Calculated properties

Within PBEsol, Bi$_2$AgNaS$_4$ (space group C2/m, #12) is found to have a share of the positive part of the expansion at 300 K that modes with a negative Grüneisen parameter cancel, by PBEsol of 0.0 %.